Computed values

PBEsol+U+V (U and V by linear response) gives Rb2MnO3 (space group C2/c) (element: Mn) a largest moment of an atom by PBEsol+U+V of 2.80 μB.
PBEsol+U+V (U and V by linear response) gives VTcOF5 (space group P2/c) (element: Tc) a largest moment of an atom by PBEsol+U+V of 1.52 μB.
PBEsol+U+V (U and V by linear response) predicts that CuNi(TeO<sub>3</sub>)<sub>2</sub> (space group P2<sub>1</sub>/c) (element: Cu) has a largest moment of an atom by PBEsol+U+V of 1.71 μB.
PBEsol+U+V (U and V by linear response) predicts that MnTi(BO<sub>3</sub>)<sub>2</sub> (space group R-3) (element: Mn) has a largest moment of an atom by PBEsol+U+V of 4.33 μB.
PBEsol+U+V (U and V by linear response) gives Fe<sub>3</sub>VO<sub>6</sub> (space group Pna2<sub>1</sub>) (element: Fe) a largest moment of an atom by PBEsol+U+V of 3.84 μB.
PBEsol+U+V (U and V by linear response) predicts that RbAg<sub>2</sub>FeV<sub>2</sub>O<sub>8</sub> (space group P-3) has a largest moment of an atom by PBEsol+U+V of 3.98 μB.
PBEsol+U+V (U and V by linear response) predicts that ferrous chromite (FeCr<sub>2</sub>O<sub>4</sub>) (space group I4<sub>1</sub>/amd) (element: Fe) has a largest moment of an atom by PBEsol+U+V of 3.31 μB.
PBEsol+U+V (U and V by linear response) predicts that vanadium phosphorus trisulfide (VPS<sub>3</sub>) (space group R-3) (element: V) has a largest moment of an atom by PBEsol+U+V of 2.46 μB.
PBEsol+U+V (U and V by linear response) gives MnWI5 (space group Ama2) (element: W) a largest moment of an atom by PBEsol+U+V of 4.52 μB.
PBEsol+U+V (U and V by linear response) gives BiMnO3 (space group C2/c) (element: Mn) a largest moment of an atom by PBEsol+U+V of 3.49 μB.
PBEsol+U+V (U and V by linear response) predicts that NiFe<sub>5</sub>O<sub>8</sub> (space group R-3m) (element: Fe) has a largest moment of an atom by PBEsol+U+V of 3.90 μB.
PBEsol+U+V (U and V by linear response) gives rutile iron difluoride (space group P4<sub>2</sub>/mnm) a largest moment of an atom by PBEsol+U+V of 3.41 μB.
PBEsol+U+V (U and V by linear response) predicts that CsCoAlF6 (space group C2/m) (element: Co) has a largest moment of an atom by PBEsol+U+V of 2.61 μB.
PBEsol+U+V (U and V by linear response) predicts that orthorhombic bismuth chromite (element: Cr) has a largest moment of an atom by PBEsol+U+V of 2.49 μB.
PBEsol+U+V (U and V by linear response) predicts that ilmenite-type sodium manganese trichloride (element: Mn) has a largest moment of an atom by PBEsol+U+V of 4.50 μB.
PBEsol+U+V (U and V by linear response) predicts that delafossite CuRhO<sub>2</sub> (space group R-3m) (element: Cu) has a largest moment of an atom by PBEsol+U+V of 0.00 μB.
PBEsol+U+V (U and V by linear response) predicts that Li<sub>4</sub>Co<sub>3</sub>CrO<sub>8</sub> (space group R-3m) (element: Cr) has a largest moment of an atom by PBEsol+U+V of 2.44 μB.
PBEsol+U+V (U and V by linear response) gives BeMnCl<sub>4</sub> (space group Pc) (element: Mn) a largest moment of an atom by PBEsol+U+V of 4.38 μB.
PBEsol+U+V (U and V by linear response) gives AlCr<sub>2</sub>WO<sub>8</sub> (space group Imm2) (element: Cr) a largest moment of an atom by PBEsol+U+V of 2.41 μB.
PBEsol+U+V (U and V by linear response) gives orthorhombic FeMoO3 (iron molybdenum oxide) (space group No. 62) (element: Mo) a largest moment of an atom by PBEsol+U+V of 3.37 μB.
PBEsol+U+V (U and V by linear response) predicts that Sr<sub>2</sub>NbVO<sub>6</sub> (space group I4/m) (element: V) has a largest moment of an atom by PBEsol+U+V of 1.50 μB.
PBEsol+U+V (U and V by linear response) gives BaReO3 (space group Pm-3m) (element: Re) a largest moment of an atom by PBEsol+U+V of 1.33 μB.
PBEsol+U+V (U and V by linear response) predicts that NiReF<sub>6</sub> (space group I4/m) (element: Ni) has a largest moment of an atom by PBEsol+U+V of 1.76 μB.
PBEsol+U+V (U and V by linear response) gives Sr<sub>2</sub>MnInO<sub>5</sub> (space group Ima2) (element: Mn) a largest moment of an atom by PBEsol+U+V of 3.22 μB.
PBEsol+U+V (U and V by linear response) gives Li<sub>2</sub>CoTcO<sub>4</sub> (space group C2) (element: Tc) a largest moment of an atom by PBEsol+U+V of 2.56 μB.
PBEsol+U+V (U and V by linear response) predicts that NiGaF6 (space group P-1) (element: Ni) has a largest moment of an atom by PBEsol+U+V of 0.98 μB.
PBEsol+U+V (U and V by linear response) predicts that MgV<sub>3</sub>O<sub>6</sub> (space group P1) (element: V) has a largest moment of an atom by PBEsol+U+V of 1.53 μB.
PBEsol+U+V (U and V by linear response) gives Fe7Ge4O16 (space group P2/m) (element: Fe) a largest moment of an atom by PBEsol+U+V of 3.98 μB.
PBEsol+U+V (U and V by linear response) gives LiFe4CrO8 (space group C2/m) (element: Cr) a largest moment of an atom by PBEsol+U+V of 3.89 μB.
PBEsol+U+V (U and V by linear response) predicts that LiMnSbO4 (space group P4/nmm) (element: Mn) has a largest moment of an atom by PBEsol+U+V of 4.12 μB.
PBEsol+U+V (U and V by linear response) gives manganese(II) orthogermanate (Mn<sub>2</sub>GeO<sub>4</sub>) (space group I-42d) (element: Mn) a largest moment of an atom by PBEsol+U+V of 4.09 μB.
PBEsol+U+V (U and V by linear response) predicts that K<sub>3</sub>Fe<sub>4</sub>S<sub>6</sub> (space group C2/m) (element: Fe) has a largest moment of an atom by PBEsol+U+V of 3.48 μB.